At the DFT-LDA level, the (112̄0) InGa₂AlSb₄ surface (space group #156) (4.4 Å film) shows an ionization potential of 5.30 eV.
At the HSE06@PBE level, the (001) facet of low cristobalite (SiO₂) (8.9 Å film) shows an ionization potential of 9.51 eV. When SiO2 (amorphous) is measured, the ionisation energy is 9.4 eV.
According to GGA-PBEsol, a nanosheet of Bi₂Br₅Cl (remark: doubtful) has an ionization potential of 7.25 eV.
At the r²SCAN level, the (010) Al₂Se₃ surface (space group #9) (13.4 Å film) shows an ionization potential of 6.31 eV.
According to DFT-LDA, a nanosheet of Ga₂TeSe (space group #156) (4 layers) (remark: doubtful) has an ionization potential of 5.36 eV.
At the GGA-PBE level, the (100) Tl₂CdSnTe₄ surface (space group #121) (4.3 Å film) shows an ionization potential of 5.16 eV.
According to revPBE, a sheet of CrOBr has an ionization potential of 5.10 eV.
At the r²SCAN level, the (100) SnGeO₄ surface (space group #119) (5.9 Å film) shows an ionization potential of 6.60 eV.